hybrid DFT (HSE06) run on KTlI2 in R3m finished: mean atomic volume = 45.7 Å^3/atom
DFT-LDA run on NiPt2Te6 in No. 148 finished: mean atomic volume = 23.1 Å^3/atom
PET-OMAD-S (machine-learned potential) run on Ca2MgPd2 in No. 71, ε_biax = +0.8% in the (001) plane finished: mean atomic volume = 22.2 Å^3/atom
HSE12s run on TiHfNbC3 in No. 44 finished: mean atomic volume = 11.1 Å^3/atom